Computed values

[LDA] ordered PbZr0.5Ti0.5O3 (Pmm2, #25), (100)-plane biaxial strain: -2.25%, cell clamped out of plane: directionally averaged hole effective mass (harmonic mean) = 0.962 m₀
[GFN1-xTB (tight binding)] rutile titanium dioxide: directionally averaged hole effective mass (harmonic mean) = 0.853 m₀; vs expt.: TiO2 (anatase, I41/amd): hole mass = 0.8 m_e (298 K)
[r²SCAN] YAl3O6 (R3, #146), under uniaxial strain of +2.4% in the [0001] direction (remark: doubtful): directionally averaged hole effective mass (harmonic mean) = 2.123 m₀
[LAK] ordered CaHf0.5Zr0.5O3 (Fm-3m, #225), pressurized to 3 GPa (remark: doubtful): directionally averaged hole effective mass (harmonic mean) = 1.302 m₀
[r²SCAN] 21R-SiC (R3m), +2% biaxial strain in the (0001) plane: directionally averaged hole effective mass (harmonic mean) = 0.487 m₀; vs expt.: unstrained SiC (4H, P63mc): hole mass = 1 m_e (density-of-states)
[r²SCAN] Pd3Nb2S8 (Pbam, #55): directionally averaged hole effective mass (harmonic mean) = 0.783 m₀
[TPSS] cubic BaTiO3 (Pm-3m), -3.6% uniaxial strain along [110], other dimensions held (remark: doubtful): directionally averaged hole effective mass (harmonic mean) = 0.573 m₀
[PBE] ordered LiTa0.5Nb0.5O3 (R3, #146), under uniaxial strain of -0.8% in the [0001] direction: directionally averaged hole effective mass (harmonic mean) = 1.998 m₀, strain energy per atom = 0.503 meV per atom, uniaxial normal stress (compression negative) = -1.613 GPa
[GFN1-xTB (tight binding)] Si5GeN8 (Pm), -1.5% uniaxial strain along [100]: directionally averaged hole effective mass (harmonic mean) = 1.680 m₀
[r²SCAN] Ge2N2O (Cmc21, #36), -1.5% uniaxial deformation along [001], cell otherwise fixed: directionally averaged hole effective mass (harmonic mean) = 1.598 m₀, strain energy per atom = 2.644 meV per atom, uniaxial normal stress (compression negative) = -3.670 GPa
[LAK] Pb3Ti2SnO9 (Pm, #6), (001)-plane biaxial strain: +2.25%, cell clamped out of plane (remark: doubtful): directionally averaged hole effective mass (harmonic mean) = 0.758 m₀
[r²SCAN+D3(BJ)] KLaSn2O6 (P4/mmm, #123) (remark: doubtful): directionally averaged hole effective mass (harmonic mean) = 2.056 m₀
[PBEsol+U] Ba2TiSnO6 (P4/mmm, #123) (remark: doubtful): directionally averaged hole effective mass (harmonic mean) = 1.082 m₀
[LDA] Ga2S2Te (I41md), +3.6% biaxial strain in the (001) plane (remark: doubtful): directionally averaged hole effective mass (harmonic mean) = 1.992 m₀
[r²SCAN] HfSn3Se6S2, sheet: directionally averaged hole effective mass (harmonic mean) = 0.520 m₀
[PBE] rhodochrosite (manganese carbonate) (R-3c, #167) (remark: doubtful): directionally averaged hole effective mass (harmonic mean) = 3.556 m₀
[PBE] ordered Hf0.5Ti0.5SiO4 (I-4m2, #119): directionally averaged hole effective mass (harmonic mean) = 2.133 m₀
[GLLB-SC] ordered SnS1.5Se0.5 (Imm2, #44), under uniaxial strain of +1.2% in the [100] direction (remark: doubtful): directionally averaged hole effective mass (harmonic mean) = 0.736 m₀
[GLLB-SC] ordered In0.5Al0.5Se0.5Te0.5 (P3m1, #156), (0001)-plane biaxial strain: +1.6%, cell clamped out of plane: directionally averaged hole effective mass (harmonic mean) = 1.059 m₀
[MS2] nickel(II) oxide (NiO) (R-3m, #166), +3% (11-20) biaxial strain (remark: doubtful): directionally averaged hole effective mass (harmonic mean) = 0.787 m₀; vs expt.: unstrained NiO (rocksalt, Fm-3m): hole mass = 6 m_e
[PBE+D3(BJ)] ordered CaCl1.5Br0.5 (P3m1, #156): directionally averaged hole effective mass (harmonic mean) = 1.415 m₀, G_Hill = 9.38 GPa, E_VRH = 23.76 GPa, single-crystal elastic constant C11 = 46.91 GPa, single-crystal elastic constant C12 = 12.49 GPa
[PBEsol] ordered Al0.5In1.5O3 (Cm, #8): directionally averaged hole effective mass (harmonic mean) = 1.546 m₀
[LDA] ZnAl2S2Se2 (Cmm2) (remark: doubtful): directionally averaged hole effective mass (harmonic mean) = 0.603 m₀
[PBEsol] BaSrZr2O6 (Amm2) (remark: doubtful): directionally averaged hole effective mass (harmonic mean) = 1.313 m₀